We ran DFT (PBEsol) on vanadium incorporated on the Ti sublattice in dolomite-type BaB$_2$TiO$_6$ (1 in every 4 substituted) and found that its cell length a is 5.038 angstrom, its c-axis lattice parameter is 16.26 angstrom, its average bond length at the dopant site (6 nearest neighbors) is 1.919 angstrom and its volumetric strain based on volume per atom is -0.568 %.
We ran PBE+D3(BJ) on Al incorporated on the Pb sublattice (3-fold site) in PbZnSSe [P3m1, trigonal] (dopant: Al, 12.5%) and found that its cell length a is 3.903 angstrom, its c-axis lattice parameter is 15.33 angstrom, its average bond length at the dopant site (3 nearest neighbors) is 2.366 angstrom and its volumetric strain based on volume per atom is 0.659 %.